Computed values

When ZrReSi (P-62m) is calculated with DFT (r2SCAN), the compression modulus is 221 GPa.